At the B3LYP-D4/C-PCM level, the intermediate in the aqueous cleavage of the W-O bond of WO2(OH)-OWO2OH (a cluster model of WO3) by F⁻ (3 further explicit waters, etchant at 1 mol/L, a path on which the metal first binds the new group; at this point: with the bond whole and a new group other than water on the metal) shows a distance between the central W and the leaving O of 1.924 angstrom, a W–F bond distance (new bond) of 1.936 angstrom and an angle between the newly formed bond and the leaving-group bond of 154 degrees. At the B3LYP-D4/C-PCM level, the first transition state in the aqueous cleavage of the W-O bond of WO2(OH)-OWO2OH (a cluster model of WO3) by H3PO4 (6 further explicit waters, etchant at 1 mol/L, a path on which the metal first binds the new group; at this point: W-O forms) shows a distance between the central W and the leaving O of 1.882 angstrom, a magnitude of the unstable-mode frequency of 75 1/cm, a r(W–O, forming) of 3.029 angstrom and an angle between the incoming and leaving groups at the reaction center of 79 degrees.